{"formula": "intermetallic Y5Pd2Al4", "sg": "Pbam", "xc": "r²SCAN", "resistivity times mean free path along worst axis [×10⁻¹⁶ Ω m²]": 61.6}
{"formula": "KVO2(SeO4)·H2O", "sg": "P21/c", "xc": "r2SCAN shifted to the HSE06 gap", "onset of direct absorption at 1 per μm [eV]": 4.68, "calculated onset above band gap [eV]": 0.19, "onset of direct absorption at 10 per μm [eV]": 5.30, "direct absorption at 589 nm [per μm]": 0.00, "efficiency of an ideal solar cell 0.5 μm thick by direct absorption [%]": 0.0}
{"formula": "intermetallic CaMn2Bi2", "sg": "P2_1/m", "xc": "r²SCAN", "mean Bader basin volume (Ca) [Å³]": 15.5, "mean Bader basin volume (Mn) [Å³]": 16.4, "mean Bader basin volume (Bi) [Å³]": 42.0}
{"formula": "Cs4(O2)F3", "sg": "C2/c", "xc": "r2SCAN+rVV10 shifted to the HSE06 gap", "refractive index at 589 nm (along b)": 1.56, "refractive index at 589 nm (at 20° from c)": 1.57, "refractive index at 589 nm (at 41° from a)": 1.61}
{"formula": "La3Fe4CmO12", "sg": "Pm", "xc": "r2SCAN+U shifted to the HSE06 gap", "refractive index at long wavelengths": 2.25, "electronic permittivity": 5.07, "refractive index at 589 nm": 2.34, "birefringence at long wavelengths": 0.026, "birefringence at 589 nm": 0.028, "Abbe number": 19}
{"formula": "ordered W0.5Mo0.5Te0.5SeS0.5", "sg": "P3m1", "xc": "r2SCAN+rVV10", "bulk over shear modulus": 1.45, "longitudinal sound speed [km/s]": 3.55, "transverse sound speed [km/s]": 2.13, "mean sound speed [km/s]": 2.35, "Debye temperature [K]": 253, "minimum lattice thermal conductivity [W/(m K)]": 0.57}
{"formula": "Na2Ag2CaBr6", "sg": "C2/m", "xc": "r2SCAN+rVV10", "field gradient Vzz (Na) [×10²¹ V/m²]": 0.24, "field gradient's asymmetry (Na)": 0.23, "quadrupole coupling size (Na) [MHz]": 0.599, "highest NQR line (Na) [MHz]": 0.302, "field gradient Vzz (Ag) [×10²¹ V/m²]": -1.91, "field gradient's asymmetry (Ag)": 0.42}
{"formula": "intermetallic NiCu2Au", "sg": "Pmmm", "xc": "r²SCAN", "nearest neighbours (Cu–Cu) [Å]": 2.45, "nearest neighbours (Ni–Cu) [Å]": 2.49, "nearest neighbours (Cu–Au) [Å]": 2.66}